Simulation summary

Compound	Space group	Case	lab value	Method	Remark	Result
TiSi	Cmmm	-1.5% biaxial strain in the (001) plane	-	LDA	-	density of electronic states g(E) within roughly 0.2 eV on either side of the Fermi level 0.520 states/eV per atom
PtNi4CuAl6	Pm	+0.5% uniaxial strain along [010]	-	PBEsol	-	longest Ni bond length in the first coordination shell 2.935 Å; average transverse strain -0.202 %
NbMo2ReS8	P-6m2	-	-	PBEsol	-	magnetic moment 0.00 μB per atom
InAl3N4	P3m1	-	-	PBEsol	-	average volume per atom 11.6 Å³/atom
rhombohedral YSc₂InN₄	R3m	-0.75% biaxial strain in the (0001) plane	-	r2SCAN	-	average electron effective mass 0.43 mₑ
orthorhombic GaInAlN₃	Imm2	on the lattice of ScInAlN3	-	LDA	-	calculated bandgap 0.77 eV
trigonal TiSiC₂	P3m1	-	-	MACE-MPA-0 (machine-learned potential)	-	K0 156 GPa
VMnNi6	Pmm2	-	-	SevenNet-0 (machine-learned potential)	-	K0 186 GPa
cubic perovskite KTaO₃	-	-1.5% uniaxial strain along [111]	unstrained KTaO3 (perovskite, Pm-3m): electron mass = 0.8 m_e (density-of-states, Seebeck coefficient)	PBE	doubtful: the result may have an error that comes from the set-up or the analysis	average electron effective mass 0.41 mₑ
orthorhombic HfNbTi₂Si₄	Pmmm	-	-	PBEsol	-	E_f -0.53 eV atom⁻¹
orthorhombic IrCo₂Ni	Pmmm	-	-	PBEsol	not the ground state	density of electronic states g(E) within roughly 0.2 eV on either side of the Fermi level 1.566 states/eV per atom; average Fermi velocity 2.371 10⁵ m/s; spin polarization near EF -25.75 %; largest local magnetic moment (spin contribution) 1.571 μ_B
β-AgI	P63mc	-	band gap = 2.8 eV (wurtzite, 300 K)	PW91	-	calculated bandgap 1.33 eV
cubic PbMoO₃	-	-	-	PBEsol+U	-	density of electronic states g(E) within roughly 0.2 eV on either side of the Fermi level 0.407 states/eV per atom
monoclinic YLaSi₂O₇	C2	on the lattice of YLuSi2O7	-	PBEsol	-	hole effective mass mh* harmonically averaged over directions 1.345 mₑ
tetragonal K₂TaNbO₆	P4/mmm	at 4 GPa	-	PET-OMAD-S (machine-learned potential)	-	average volume per atom 12.4 Å³/atom
orthorhombic ordered Zr₀.₈Ti₀.₂O₂	Immm	-	-	r2SCAN+D3(BJ)-ATM	doubtful	hole effective mass mh* harmonically averaged over directions 0.703 mₑ
monoclinic TaNb₂AsO₁₀	Pm	-1% uniaxial strain along [010]	-	PBEsol	-	calculated minimum vertical band gap 0.714 eV
tetragonal BiOBr	P4/nmm	on the lattice of BiOCl	-	PBE+D3(BJ)	-	⟨dNN⟩ 2.580 Å; average nearest-neighbor distance at the 18-coordinate Br site 3.457 Å
WMoS₂Se₂	-	isolated sheet, +3.2% uniaxial strain along a shortest lattice vector	-	PBE	-	E(ε) − E(0) 10.32 meV per atom; uniaxial membrane stress (negative in compression) 3.364 N/m
GeSi5N8	Pm	-2.4% biaxial strain in the (010) plane, other dimensions held	-	LDA	-	⟨dNN⟩ 1.706 Å; min. N–1NN distance 1.687 Å; longest N bond length in the first coordination shell 1.796 Å
tetragonal Fe₂Co₃Ni₂	I4mm	+2.4% uniaxial strain along [110]	-	PBE	-	average transverse strain -0.960 %
tetragonal FePd₃Ni₃Al	P4̄m2	-	-	PET-OMat-S (machine-learned potential)	-	lowest zone-center optical phonon frequency (negative if imaginary) 103.1 cm-1
Pb3SeO6	P21/m	-	-	rev-vdW-DF2	-	E_f -1.15 eV atom⁻¹
cubic NbMnCoAl	F4̄3m	-1.5% biaxial strain in the (001) plane, other dimensions held	-	LDA	-	E(ε) − E(0) 9.978 meV per atom; mean in-plane normal stress in the tension-positive convention -8.755 GPa